{"formula": "Ru4Pd4Ni", "sg": "I4/mmm", "case": "+3% [001] uniaxial strain, lateral dimensions fixed", "xc": "DFT (r2SCAN)", "reflectance at 589 nm [%]": 76.26, "refractive index at 589 nm": 2.666, "extinction coefficient at 589 nm": 5.610, "refractive index at 193 nm": 0.714, "extinction coefficient at 193 nm": 2.063}
{"formula": "Ru6Al4SiGe", "sg": "C2/m", "case": "uniaxial [100] strain of +1%", "xc": "DFT (r2SCAN)", "reflectance at 589 nm [%]": 25.05, "refractive index at 589 nm": 2.361, "extinction coefficient at 589 nm": 1.142, "refractive index at 193 nm": 2.634, "extinction coefficient at 193 nm": 1.167}
{"formula": "Zr3InN", "sg": "Pm-3m", "xc": "DFT-PBEsol", "reflectance at 589 nm [%]": 51.35, "refractive index at 589 nm": 4.866, "extinction coefficient at 589 nm": 2.365, "refractive index at 193 nm": 1.778, "extinction coefficient at 193 nm": 2.280}
{"formula": "RuCu3Ga5", "sg": "I-4m2", "case": "at a pressure of 20 GPa", "xc": "DFT-PBEsol", "reflectance at 589 nm [%]": 60.92, "refractive index at 589 nm": 3.329, "extinction coefficient at 589 nm": 3.916, "refractive index at 193 nm": 1.185, "extinction coefficient at 193 nm": 2.231}
{"formula": "A7 phosphorus", "sg": "R-3m", "case": "ε_biax = -3% in the (0001) plane", "xc": "DFT (LDA)", "reflectance at 589 nm [%]": 60.62, "refractive index at 589 nm": 4.621, "extinction coefficient at 589 nm": 3.917, "refractive index at 193 nm": 1.044, "extinction coefficient at 193 nm": 3.189, "expt.": "unstrained P (white, I-43m): refractive index = 2.144 (at 589 nm, 298 K)"}
{"formula": "Lu2IrCo", "sg": "P4/mmm", "case": "at 10 GPa", "xc": "DFT-PBEsol", "reflectance at 589 nm [%]": 49.86, "refractive index at 589 nm": 2.427, "extinction coefficient at 589 nm": 2.760, "refractive index at 193 nm": 1.951, "extinction coefficient at 193 nm": 2.377}
{"formula": "TaTiCo6", "sg": "I4mm", "xc": "DFT-PBEsol", "remark": "doubtful", "reflectance at 589 nm [%]": 62.48, "refractive index at 589 nm": 4.670, "extinction coefficient at 589 nm": 4.201, "refractive index at 193 nm": 0.982, "extinction coefficient at 193 nm": 2.409}
{"formula": "MgPdAu6", "sg": "I4/mmm", "xc": "DFT (r2SCAN)", "reflectance at 589 nm [%]": 61.16, "extinction coefficient at 589 nm": 3.153, "extinction coefficient at 193 nm": 1.502}
{"formula": "CsCl-type TiIr", "case": "at a pressure of 4 GPa", "xc": "DFT (LDA)", "reflectance at 589 nm [%]": 46.54, "refractive index at 589 nm": 3.889, "extinction coefficient at 589 nm": 2.280, "refractive index at 193 nm": 1.123, "extinction coefficient at 193 nm": 2.544}
{"formula": "NbCo2Ag", "sg": "Pm-3m", "xc": "DFT (LDA)", "reflectance at 589 nm [%]": 61.47, "refractive index at 589 nm": 3.184, "extinction coefficient at 589 nm": 3.943, "refractive index at 193 nm": 1.116, "extinction coefficient at 193 nm": 1.941}
{"formula": "MgBe7S5Se3", "sg": "P3m1", "xc": "HSE06+BSE", "reflectance at 589 nm [%]": 17.43, "refractive index at 589 nm": 2.433}
{"formula": "CdAl2GeO6", "sg": "P-3m1", "xc": "r2SCAN+D3(BJ)", "reflectance at 589 nm [%]": 8.304, "refractive index at 589 nm": 1.809, "extinction coefficient at 589 nm": 0.030, "refractive index at 193 nm": 2.023, "extinction coefficient at 193 nm": 0.390}